## amorphous Al2O3 with 7.2 OH per nm², reaction [C8H17S]* + MoO2Cl2 → Cl* + [C8H17S]MoO2Cl at a full inhibitor layer of 1-octanethiol (bound by OctSH + OH* → C8H17S* + H2O; 4.5 per nm²), 1.11 nm² cell
HSE06-D3(BJ)//r2SCAN+rVV10 results
remark: not checked against measurements; one patch of a glass that a learned potential made; the slab has a lower form; the top may be a constrained point on the way into the layer
E$_{TS}$ − E(separated reactants): -0.28 eV

## Si$_{30}$B$_{8}$O$_{72}$ glass (a borosilicate with cation ratio B:Si = 4:15), reaction Si-O + HF → Si-F + H-O of one molecule with one Si-O bond, minimum encountered when sampling such bonds
r2SCAN+rVV10 results
remark: barely checked against measurements; the glass is a bond-switching model; probably about 0.2 eV too low, to judge by coupled cluster on molecules
E$_{TS}$ (vs. free gas + empty glass): 0.54 eV

## clean W(110), reaction Mo(CO)6 → Mo(CO)5* + CO* at a full inhibitor layer of trichloro(propyl)silane (bound by Si(nPr)Cl3 → SiC3H7* + 3 Cl*; 1.3 per nm²), less one molecule per cell,, in-plane cell area 1.48 nm²
optB88-vdW//r2SCAN+rVV10 results
remark: not checked against measurements; from a constrained structure, not a true saddle
E$_{TS}$ − E(separated reactants): -4.99 eV
change in transition-state energy due to the inhibitor (inhibited − uninhibited, most favorable site on each): -0.49 eV

## hydroxylated monoclinic ZrO2(-111), with 4.5 bridging OH per nm², reaction [C5H13O2Si]* + HfCl4 → Cl* + [C5H13O2Si]HfCl3* at a full inhibitor layer of trimethoxy(propyl)silane (bound by Si(nPr)(OMe)3 + H* → SiC5H13O2* + CH4O; 2.3 per nm²), 1.33 nm² cell
ωB97M-V//r2SCAN+rVV10 results
remark: not checked against measurements; from a constrained structure, not a true saddle; the constraint may raise the top
E$_{TS}$ − E(separated reactants): 0.54 eV
activation barrier from the adsorbed state: 0.99 eV

## amorphous SiO$_{2}$ surface with an OH density of 4.1 nm⁻², reaction O-H* + MoCl5 → O-MoCl4* + HCl at a full inhibitor layer of CF3COOH (bound by CF3COOH + OH* → C2O2F3* + H2O; 3.4 per nm²), less one molecule per cell,, in-plane cell area 1.45 nm²
optB88-vdW//r2SCAN+rVV10 results
remark: not checked against measurements; one patch of a glass that a learned potential made; the slab has a lower form
E$_{TS}$ − E(separated reactants): 0.19 eV
activation barrier from the adsorbed state: 1.08 eV
change in transition-state energy due to the inhibitor (inhibited − uninhibited, most favorable site on each): 0.81 eV
reaction energy to the adsorbed products, relative to the separated reactants: -0.14 eV
reaction energy to the fully separated products, referenced to the separated reactants: -0.19 eV

## bare TiN(100), reaction TiCl4 → TiCl3* + Cl* at a full inhibitor layer of acetylacetone (enol) (bound by Hacac → C5H7O2* + ½ H2; 3.4 per nm²), 1.78 nm² cell
rev-vdW-DF2//r2SCAN+rVV10 results
remark: not checked against measurements
E$_{TS}$ − E(separated reactants): 0.82 eV
change in transition-state energy due to the inhibitor (inhibited − uninhibited, most favorable site on each): 3.43 eV
reaction energy to the adsorbed products, relative to the separated reactants: 0.11 eV

## a-Si$_{3}$N$_{4}$ with 4.3 NH$_{2}$/nm² and 4.3 NH/nm², reaction [C2H3O2]* + HfCp(NMe2)3 → NMe2* + [C2H3O2]Hf(C5H5)(NMe2)2 (HfCp(NMe2)3 = (cyclopentadienyl)tris(dimethylamido)hafnium) at a full inhibitor layer of acetic acid (bound by AcOH + NH2* → C2H3O2* + NH3; 4.3 per nm²), in-plane cell area 1.16 nm²
HSE06-D3(BJ)//r2SCAN+rVV10 results
remark: not checked against measurements; a higher saddle may lie on the way; its edge-sharing tetrahedra may be unusually reactive; one patch of a glass that a learned potential made; the slab has a lower form
E$_{TS}$ − E(separated reactants): 2.58 eV
activation barrier from the adsorbed state: 3.48 eV

## amorphous HfO$_{2}$ surface with an OH density of 6.7 nm⁻², reaction O-[C3H9Si]* + MoCl5 → O-MoCl4* + [C3H9Si]Cl at a full inhibitor layer of (dimethylamino)trimethylsilane (bound by SiMe3(NMe2) + H* → SiC3H9* + C2H7N; 2.5 per nm²), in-plane cell area 1.19 nm²
r2SCAN+rVV10 results
remark: not checked against measurements; an unconfirmed saddle; one patch of a glass that a learned potential made; other bonds change too
E$_{TS}$ − E(separated reactants): 0.71 eV
activation barrier from the adsorbed state: 1.45 eV

## bare Ru(0001), reaction Ru(tmm)(CO)3 → C7H5O3Ru* + H* (by C-H scission; Ru(tmm)(CO)3 = tricarbonyl(trimethylenemethane)ruthenium) at a full inhibitor layer of 1,3-dimethylimidazol-2-ylidene (bound by IMe → C5H7N2* + ½ H2; 3.8 per nm²), less one molecule per cell,, 1.57 nm² cell
rev-vdW-DF2//r2SCAN+rVV10 results
remark: not checked against measurements; the top may be a constrained point on the way into the layer
E$_{TS}$ − E(separated reactants): 0.31 eV
change in transition-state energy due to the inhibitor (inhibited − uninhibited, most favorable site on each): 3.35 eV

## amorphous Si$_{44}$N$_{62}$H$_{26}$ (a model of SiN:H at 20 at.% H concentration), reaction Si-H + HBr → Si-Br + H2 of one molecule with one Si-H bond, one site selected as typical, initial bond length 1.48 Å, attacked Si linked to 2 H and 2 N, leaving-group H to 1 Si
rev-vdW-DF2 on r2SCAN+rVV10 geometries results
remark: barely checked against measurements; the glass is a bond-switching model; other bonds change too; probably about 0.2 eV too low, to judge by coupled cluster on molecules
E$_{TS}$ (vs. free gas + empty glass): 1.80 eV
E$_{act}$ with respect to the molecule's most favorable state next to the bond: 0.10 eV

## amorphous Ta2O5 with 4.7 OH per nm², reaction O-[C5H13O2Si]* + Ru(EtCp)2 → O-Ru(EtCp)* + [C5H13O2Si]EtCp (Ru(EtCp)2 = bis(ethylcyclopentadienyl)ruthenium) at a full inhibitor layer of trimethoxy(propyl)silane (bound by Si(nPr)(OMe)3 + H* → SiC5H13O2* + CH4O; 1.6 per nm²), less one molecule per cell,, 1.27 nm² cell
r2SCAN+rVV10 results
remark: not checked against measurements; from a constrained structure, not a true saddle; one patch of a glass that a learned potential made; the slab has a lower form
E$_{TS}$ − E(separated reactants): 4.27 eV
activation barrier from the adsorbed state: 5.44 eV

## clean Mo(110), reaction MoCl5 → MoCl4* + Cl* at a full inhibitor layer of methanesulfonic acid (bound by MeSO3H → CH3SO3* + ½ H2; 5.9 per nm²), in-plane cell area 1.54 nm²
rev-vdW-DF2//r2SCAN+rVV10 results
remark: not checked against measurements; the inhibitors move aside, over an unknown barrier
E$_{TS}$ − E(separated reactants): 1.78 eV
reaction energy to the adsorbed products, relative to the separated reactants: 0.63 eV